Ba-substituted polar orthorhombic Hf₀.₅Zr₀.₅O₂ with Ba on 3.12% of cation sites and 1.56% of the O sites vacant to compensate it, (001) film with εxx = εyy = 0% in the film plane, one quasirandom Zr₁₆Hf₁₅BaO₆₃ supercell, monodomain, index 1 for the long axis, index 3 for the polarization direction relative to fluorite
functional: DFT (LDA)
remark: not checked against measurements
d33,f (clamped film, out-of-plane): -4.59 pm/V

Ba-substituted polar orthorhombic HfO₂ with Ba on 3.12% of cation sites and 1.56% of the O sites vacant to compensate it, (111) film with εxx = εyy = +3% in the film plane, one quasirandom Hf₃₁BaO₆₃ supercell, monodomain, index 1 for the long axis, index 3 for the polarization direction relative to fluorite
functional: DFT-r2SCAN
remark: not checked against measurements; functionals disagree widely
d33,f (clamped film, out-of-plane): -4.10 pm/V

wurtzite ZnO, (0001) film at -1% biaxial strain, single domain
functional: r²SCAN+rVV10
remark: not checked against measurements; may be wrong, to judge by measurements
d33,f (clamped film, out-of-plane): 4.93 pm/V

polar Pca2₁ phase of ZrO₂ with 6.25 cat.% Ce, (111) film with εxx = εyy = -2% in the film plane, one quasirandom Zr₃₀Ce₂O₆₄ supercell, monodomain, index 1 for the long axis, index 3 for the polarization direction relative to fluorite
functional: DFT-PBEsol
remark: not checked against measurements
d33,f (clamped film, out-of-plane): -4.42 pm/V

wurtzite AlN with Gd on 33.3% of the cation sites, (0001) film at +2% biaxial strain, one quasi-random Al32Gd16N48 cell, single domain
functional: DFT-PBEsol
remark: the same calculation in r2SCAN+rVV10 missed its lab check
d33,f (clamped film, out-of-plane): 11.51 pm/V

polar orthorhombic HfO₂ whose cation sites are 12.5% Al and 6.25% Si, with 3.12% of the O sites vacant to compensate, at zero stress, single quasirandom Hf₂₆Al₄Si₂O₆₂ supercell without domain walls, tensor axes: 1 long axis, 3 along P (P = 0 in fluorite)
functional: DFT-HSE06
remark: not checked against measurements; the polar phase is strongly distorted
film piezoelectric modulus d33,f under substrate clamping, along c: -4.46 pm/V

V-doped polar orthorhombic (Pca2_1) Hf₀.₅Zr₀.₅O₂ with V on 12.5% of the cation sites and compensating vacancies on 3.12% of the cation sites, at zero stress, single quasirandom Zr₁₄Hf₁₃V₄O₆₄ supercell without domain walls, tensor axes: 1 long axis, 3 along P (P = 0 in fluorite)
functional: DFT-r2SCAN
remark: not checked against measurements; the polar phase is strongly distorted
film piezoelectric modulus d33,f under substrate clamping, along c: -7.88 pm/V

Hf₀.₅Zr₀.₅O₂ (Pca2₁), (101) film with εxx = εyy = -2% in the film plane, one quasirandom Hf₁₆Zr₁₆O₆₄ supercell, monodomain, index 1 for the long axis, index 3 for the polarization direction relative to fluorite
functional: DFT-PBEsol
remark: not checked against measurements
d33,f (clamped film, out-of-plane): -5.54 pm/V

wurtzite AlN with Sc on 41.7% of the cation sites, (0001) film at 0% biaxial strain, one quasi-random Al28Sc20N48 cell, single domain
functional: DFT (LDA)
remark: not checked against measurements; functionals disagree widely
d33,f (clamped film, out-of-plane): 26.02 pm/V

Al₀.₇₅Sc₀.₂₅N (wurtzite), O content 6.25% of anion sites, compensating cation vacancies 2.08% of cation sites, (0001) film, -3% epitaxial strain, one Al₃₅Sc₁₂N₄₅O₃ SQS supercell, single-domain state
functional: DFT-r2SCAN
remark: the same calculation in r2SCAN+rVV10 missed its lab check
d33,f (clamped film, out-of-plane): 3.93 pm/V

wurtzite Al₀.₇₅Sc₀.₂₅N doped with Hf (6.25% of cation sites), charge-compensated by cation vacancies (2.08% of cation sites), (0001) film, -3% epitaxial strain, one Al₃₂Sc₁₂Hf₃N₄₈ SQS supercell, single-domain state
functional: DFT-r2SCAN
remark: the same calculation in r2SCAN+rVV10 missed its lab check
d33,f (clamped film, out-of-plane): 6.44 pm/V

wurtzite GaN alloyed with Gd at 16.7% of the cation sites, (0001) film, +3% epitaxial strain, one Ga₄₀Gd₈N₄₈ SQS supercell, single-domain state
functional: DFT (LDA)
remark: the same calculation in r2SCAN+rVV10 missed its lab check
d33,f (clamped film, out-of-plane): 7.26 pm/V

wurtzite GaN alloyed with Sc at 33.3% of the cation sites, (0001) film, +2% epitaxial strain, one Ga₃₂Sc₁₆N₄₈ SQS supercell, single-domain state
functional: DFT-r2SCAN
remark: the same calculation in r2SCAN+rVV10 missed its lab check
d33,f (clamped film, out-of-plane): 12.20 pm/V

polar orthorhombic (Pca21) ZrO2, (001) film at 0% biaxial strain, single domain, axis 1 the long one and 3 along the polarization as counted from fluorite
functional: DFT-r2SCAN
remark: not checked against measurements
d33,f (clamped film, out-of-plane): -3.91 pm/V

wurtzite Al₀.₆₇Sc₀.₃₃N alloyed with B at 16.7% of the cation sites, (0001) film, -2% epitaxial strain, one Al₂₄Sc₁₆B₈N₄₈ SQS supercell, single-domain state
functional: DFT-r2SCAN
remark: the same calculation in r2SCAN+rVV10 missed its lab check
d33,f (clamped film, out-of-plane): 6.56 pm/V

Sc-substituted polar orthorhombic ZrO₂ with Sc on 6.25% of cation sites and 1.56% of the O sites vacant to compensate it, (001) film with εxx = εyy = 0% in the film plane, one quasirandom Zr₃₀Sc₂O₆₃ supercell, monodomain, index 1 for the long axis, index 3 for the polarization direction relative to fluorite
functional: DFT-PBEsol
remark: not checked against measurements
d33,f (clamped film, out-of-plane): -3.71 pm/V

Y-substituted polar orthorhombic HfO₂ with Y on 6.25% of cation sites and 1.56% of the O sites vacant to compensate it, (001) film with εxx = εyy = 0% in the film plane, one quasirandom Hf₃₀Y₂O₆₃ supercell, monodomain, index 1 for the long axis, index 3 for the polarization direction relative to fluorite
functional: r²SCAN+rVV10
remark: not checked against measurements
d33,f (clamped film, out-of-plane): -3.42 pm/V

Mo-doped polar orthorhombic (Pca2_1) Hf₀.₅Zr₀.₅O₂ with Mo on 12.5% of the cation sites and compensating vacancies on 6.25% of the cation sites, at zero stress, single quasirandom Zr₁₄Hf₁₂Mo₄O₆₄ supercell without domain walls, tensor axes: 1 long axis, 3 along P (P = 0 in fluorite)
functional: DFT (LDA)
remark: not checked against measurements; functionals disagree widely
film piezoelectric modulus d33,f under substrate clamping, along c: -10.36 pm/V

Ca and Zr co-doped wurtzite AlN (8.33% and 8.33% of cation sites, respectively), (0001) film, -1% epitaxial strain, one Al₄₀Ca₄Zr₄N₄₈ SQS supercell, single-domain state
functional: DFT-PBEsol
remark: the same calculation in r2SCAN+rVV10 missed its lab check
d33,f (clamped film, out-of-plane): 5.54 pm/V

polar orthorhombic (Pca21) HfO2 with Ca on 6.25% of the cation sites and compensating vacancies on 3.12% of the O sites, (111) film at +2% biaxial strain, one quasi-random Hf30Ca2O62 cell, single domain, axis 1 the long one and 3 along the polarization as counted from fluorite
functional: DFT-r2SCAN
remark: not checked against measurements
d33,f (clamped film, out-of-plane): 1.36 pm/V

Ga-substituted polar orthorhombic Hf₀.₅Zr₀.₅O₂ with Ga on 6.25% of cation sites and 1.56% of the O sites vacant to compensate it, (001) film with εxx = εyy = +2% in the film plane, one quasirandom Hf₁₅Zr₁₅Ga₂O₆₃ supercell, monodomain, index 1 for the long axis, index 3 for the polarization direction relative to fluorite
functional: DFT (LDA)
remark: not checked against measurements
d33,f (clamped film, out-of-plane): -5.22 pm/V

Ba-substituted polar orthorhombic ZrO₂ with Ba on 3.12% of cation sites and 1.56% of the O sites vacant to compensate it, (001) film with εxx = εyy = +2% in the film plane, one quasirandom Zr₃₁BaO₆₃ supercell, monodomain, index 1 for the long axis, index 3 for the polarization direction relative to fluorite
functional: DFT-PBEsol
remark: not checked against measurements
d33,f (clamped film, out-of-plane): -6.76 pm/V

Mg and Ta co-doped wurtzite AlN (25% and 12.5% of cation sites, respectively), (0001) film, 0% epitaxial strain, one Al₃₀Mg₁₂Ta₆N₄₈ SQS supercell, single-domain state
functional: DFT-PBEsol
remark: the same calculation in r2SCAN+rVV10 missed its lab check
d33,f (clamped film, out-of-plane): 10.28 pm/V

wurtzite GaN alloyed with La at 33.3% of the cation sites, (0001) film, -3% epitaxial strain, one Ga₃₂La₁₆N₄₈ SQS supercell, single-domain state
functional: DFT (LDA)
remark: the same calculation in r2SCAN+rVV10 missed its lab check; functionals disagree widely
d33,f (clamped film, out-of-plane): -0.07 pm/V

polar orthorhombic (Pca21) HfO2, (111) film at +3% biaxial strain, single domain, axis 1 the long one and 3 along the polarization as counted from fluorite
functional: DFT-PBEsol
remark: not checked against measurements
d33,f (clamped film, out-of-plane): -0.08 pm/V

wurtzite AlN alloyed with In at 33.3% of the cation sites, (0001) film, -3% epitaxial strain, one Al₃₂In₁₆N₄₈ SQS supercell, single-domain state
functional: r²SCAN+rVV10
remark: this method missed its lab check
d33,f (clamped film, out-of-plane): 2.14 pm/V

Zn and Ti co-doped wurtzite AlN (16.7% and 16.7% of cation sites, respectively), (0001) film, -1% epitaxial strain, one Al₃₂Zn₈Ti₈N₄₈ SQS supercell, single-domain state
functional: DFT-r2SCAN
remark: the same calculation in r2SCAN+rVV10 missed its lab check
d33,f (clamped film, out-of-plane): 3.91 pm/V

wurtzite Al₀.₇₅Sc₀.₂₅N alloyed with Ga at 8.33% of the cation sites, (0001) film, +3% epitaxial strain, one Al₃₂Sc₁₂Ga₄N₄₈ SQS supercell, single-domain state
functional: DFT-r2SCAN
remark: the same calculation in r2SCAN+rVV10 missed its lab check
d33,f (clamped film, out-of-plane): 15.70 pm/V

wurtzite Al₀.₆₇Sc₀.₃₃N alloyed with La at 8.33% of the cation sites, (0001) film, +3% epitaxial strain, one Al₂₈Sc₁₆La₄N₄₈ SQS supercell, single-domain state
functional: DFT-PBEsol
remark: the same calculation in r2SCAN+rVV10 missed its lab check
d33,f (clamped film, out-of-plane): 23.17 pm/V

wurtzite GaN with B on 16.7% of the cation sites, (0001) film at +3% biaxial strain, one quasi-random Ga40B8N48 cell, single domain
functional: r²SCAN+rVV10
remark: this method missed its lab check
d33,f (clamped film, out-of-plane): 2.82 pm/V

B and La co-doped wurtzite AlN (12.5% and 12.5% of cation sites, respectively), zero stress, one Al₃₆B₆La₆N₄₈ special quasirandom structure (SQS), single-domain
functional: DFT (LDA)
remark: the same calculation in r2SCAN+rVV10 missed its lab check
film piezoelectric modulus d33,f under substrate clamping, along c: 6.42 pm/V

Ca and Ta co-doped wurtzite AlN (33.3% and 16.7% of cation sites, respectively), zero stress, one Al₂₄Ca₁₆Ta₈N₄₈ special quasirandom structure (SQS), single-domain
functional: DFT-HSE06
remark: the same calculation in r2SCAN+rVV10 missed its lab check; functionals disagree widely
film piezoelectric modulus d33,f under substrate clamping, along c: 15.10 pm/V